crystal  system  theory  remark  result
amorphous Al2O3 with 7.2×10¹⁴ OH/cm²  reaction [C3H4F3S]* + MoO2Cl2 → Cl* + [C3H4F3S]MoO2Cl at a full inhibitor layer of CF3C2H4SH (bound by CF3C2H4SH + OH* → C3H4SF3* + H2O; 2.7 per nm²), less one molecule per cell,, 1.11 nm² slab cell, gas phase at 10 Pa  transition-state theory on r2SCAN+rVV10  not checked against measurements; an unconfirmed saddle; one patch of a glass that a learned potential made; other bonds change too; the slab has a lower form; with estimated vibrations  Arrhenius activation energy of the reaction from the adsorbed state at 400 °C 0.41 eV; log₁₀ of the Arrhenius prefactor for the surface reaction starting from the adsorbed state, in s⁻¹, at 400 °C 13.2; base-10 logarithm of the unimolecular rate constant from the adsorbed state in s⁻¹ at 400 °C 10.1; log10 of the reactive uptake coefficient at 400 °C 0.0
amorphous SiO2 with 4.1×10¹⁴ OH/cm²  reaction O-H* + MoCl5 → O-MoCl4* + HCl at a full inhibitor layer of (tert-butyl)(dimethylamino)dimethylsilane (bound by SiMe2(tBu)(NMe2) + H* → SiC6H15* + C2H7N; 2.1 per nm²), 1.45 nm² slab cell, gas phase at 10 Pa  transition-state theory on r2SCAN+rVV10  not checked against measurements; one patch of a glass that a learned potential made; the slab has a lower form; with estimated vibrations  Arrhenius activation energy of the reaction from the adsorbed state at 400 °C 1.23 eV; log₁₀ of the Arrhenius prefactor for the surface reaction starting from the adsorbed state, in s⁻¹, at 400 °C 11.4; base-10 logarithm of the unimolecular rate constant from the adsorbed state in s⁻¹ at 400 °C 2.2; lg(k_rev/s⁻¹), T = 400 °C 8.3; log10 of the reactive uptake coefficient at 400 °C -10.2
a-Si3N4 with 4.3 NH2/nm² and 4.3 NH/nm²  reaction N-H* + EtI → N-C2H5* + HI (EtI = iodoethane), 1.16 nm² slab cell, gas phase at 10 Pa  transition-state theory on rev-vdW-DF2//r2SCAN+rVV10  this method missed its lab check on sticking probabilities; its edge-sharing tetrahedra may be unusually reactive; one patch of a glass that a learned potential made; the slab has a lower form  Arrhenius activation energy of the reaction from the adsorbed state at 250 °C 1.17 eV; base-10 logarithm of the unimolecular rate constant from the adsorbed state in s⁻¹ at 250 °C 1.4; log10 of the reactive uptake coefficient at 250 °C -11.0
bare Cu(111)  reaction [C6H5S]* + HfCl4 → Cl* + [C6H5S]HfCl3 at a full inhibitor layer of benzenethiol (bound by PhSH → C6H5S* + ½ H2; 5.4 per nm²), less one molecule per cell,, 1.48 nm² cell, gas at 10 Pa  transition-state theory on rev-vdW-DF2//r2SCAN+rVV10  not checked against measurements; from a constrained structure, not a true saddle; the products lie above the transition state; the top may be a constrained point on the way into the layer; with estimated vibrations  Arrhenius activation energy of the reaction from the adsorbed state at 250 °C 1.16 eV; base-10 logarithm of the unimolecular rate constant from the adsorbed state in s⁻¹ at 250 °C 1.6; log10 of the reactive uptake coefficient at 250 °C -13.2
bare Ru(0001)  reaction Hf(OtBu)4 → C16H35HfO4* + H* (by C-H scission; Hf(OtBu)4 = tetrakis(tert-butoxo)hafnium), 1.57 nm² cell, gas at 10 Pa  transition-state theory on r2SCAN+rVV10  this method missed its lab check on sticking probabilities; with estimated vibrations  Arrhenius activation energy of the reaction from the adsorbed state at 250 °C 0.46 eV; log₁₀ of the Arrhenius prefactor for the surface reaction starting from the adsorbed state, in s⁻¹, at 250 °C 13.2; base-10 logarithm of the unimolecular rate constant from the adsorbed state in s⁻¹ at 250 °C 8.7; lg(k_rev/s⁻¹), T = 250 °C 5.0; log10 of the reactive uptake coefficient at 250 °C 0.0
amorphous Ta2O5 with 4.7×10¹⁴ OH/cm²  reaction O-H* + HfI4 → O-HfI3* + HI, 1.27 nm² slab cell, gas phase at 10 Pa  transition-state theory on optB88-vdW//r2SCAN+rVV10  r2SCAN+rVV10 missed its lab check on sticking probabilities; includes a surface proton's move; one patch of a glass that a learned potential made; the slab has a lower form  Arrhenius activation energy of the reaction from the adsorbed state at 250 °C 0.78 eV; base-10 logarithm of the unimolecular rate constant from the adsorbed state in s⁻¹ at 250 °C 4.0
clean TiN(100)  reaction Hf(NMe2)4 → C8H23HfN4* + H* (by C-H scission, on the surface's metal atoms; Hf(NMe2)4 = tetrakis(dimethylamido)hafnium) at a full inhibitor layer of butanal (bound by butanal → C4H7O* + ½ H2; 5.6 per nm²), less one molecule per cell,, 1.78 nm² slab cell, gas phase at 10 Pa  transition-state theory on rev-vdW-DF2//r2SCAN+rVV10  not checked against measurements; a higher saddle may lie on the way; an unconfirmed saddle; with estimated vibrations  Arrhenius activation energy of the reaction from the adsorbed state at 250 °C 2.49 eV; base-10 logarithm of the unimolecular rate constant from the adsorbed state in s⁻¹ at 250 °C -16.2; log10 of the reactive uptake coefficient at 250 °C -30.3
clean tungsten (110) surface  reaction Hf(NMe2)4 → C8H23HfN4* + H* (by C-H scission; Hf(NMe2)4 = tetrakis(dimethylamido)hafnium) at a full inhibitor layer of 1,3-dimethylimidazol-2-ylidene (bound by IMe → C5H7N2* + ½ H2; 3.4 per nm²), 1.48 nm² slab cell, gas phase at 10 Pa  transition-state theory on r2SCAN+rVV10  not checked against measurements; with estimated vibrations  Arrhenius activation energy of the reaction from the adsorbed state at 250 °C 1.44 eV; log₁₀ of the Arrhenius prefactor for the surface reaction starting from the adsorbed state, in s⁻¹, at 250 °C 8.5; base-10 logarithm of the unimolecular rate constant from the adsorbed state in s⁻¹ at 250 °C -5.4; lg(k_rev/s⁻¹), T = 250 °C 5.8; log10 of the reactive uptake coefficient at 250 °C -18.3
AlN(0001) with θ(NH2) = 0.75 and θ(NH3) = 0.25 per top-layer Al atom  reaction NH2* + aniline → NHPh* + NH3, 1.00 nm² slab cell, gas phase at 10 Pa  transition-state theory on HSE06-D3(BJ)//r2SCAN+rVV10  r2SCAN+rVV10 missed its lab check on sticking probabilities; a higher saddle may lie on the way; the polar slab has an unscreened field; the saddle may be that of another motion  Arrhenius activation energy of the reaction from the adsorbed state at 250 °C 1.92 eV; base-10 logarithm of the unimolecular rate constant from the adsorbed state in s⁻¹ at 250 °C -6.5; lg(k_rev/s⁻¹), T = 250 °C 2.1; log10 of the reactive uptake coefficient at 250 °C -18.0
amorphous TiO2 with 4.1×10¹⁴ OH/cm²  reaction C6H11O* + H2O → C6H12O + OH* at a full inhibitor layer of 3-hexyne (bound by hexyne + H* → C6H11*; 2.7 per nm²), 1.46 nm² slab cell, gas phase at 10 Pa  transition-state theory on rev-vdW-DF2//r2SCAN+rVV10  r2SCAN+rVV10 missed its lab check on layers' densities and losses; one patch of a glass that a learned potential made  Arrhenius activation energy of the reaction from the adsorbed state at 250 °C 0.81 eV; base-10 logarithm of the unimolecular rate constant from the adsorbed state in s⁻¹ at 250 °C 4.4; lg(k_rev/s⁻¹), T = 250 °C 10.8; log10 of the reactive uptake coefficient at 250 °C -5.8
bare Mo(110)  reaction MoOCl4 → MoOCl3* + Cl* at a full inhibitor layer of butanethiol (bound by BuSH → C4H9S* + ½ H2; 5.9 per nm²), less one molecule per cell,, 1.54 nm² cell, gas at 10 Pa  transition-state theory on r2SCAN+rVV10  not checked against measurements; an unconfirmed saddle; the inhibitors move aside, over an unknown barrier; with estimated vibrations  Arrhenius activation energy of the reaction from the adsorbed state at 400 °C 0.20 eV; log₁₀ of the Arrhenius prefactor for the surface reaction starting from the adsorbed state, in s⁻¹, at 400 °C 13.2; base-10 logarithm of the unimolecular rate constant from the adsorbed state in s⁻¹ at 400 °C 11.7; lg(k_rev/s⁻¹), T = 400 °C 12.3; log10 of the forward turnover frequency in s⁻¹ at 400 °C, neglecting the reverse reaction 4.1
OH-terminated wz-CoO(0001), 5.7 bridge-bonded OH per nm², a model for cobalt's native oxide  reaction RuCp2 → C10H9Ru* + H* (by C-H scission, and then H2O leaves to the gas, taking the surface's OH with it; RuCp2 = bis(cyclopentadienyl)ruthenium), 1.40 nm² slab cell, gas phase at 10 Pa  transition-state theory on HSE06-D3(BJ)//r2SCAN+rVV10  r2SCAN+rVV10 missed its lab check on sticking probabilities; a higher saddle may lie on the way; an unconfirmed saddle; from a constrained structure, not a true saddle  Arrhenius activation energy of the reaction from the adsorbed state at 250 °C 0.72 eV; base-10 logarithm of the unimolecular rate constant from the adsorbed state in s⁻¹ at 250 °C 5.7; lg(k_rev/s⁻¹), T = 250 °C 8.6; log10 of the reactive uptake coefficient at 250 °C -6.0